1. Sc2RhAs2 in No. 194: r2SCAN meta-GGA density 6.25 g/cm³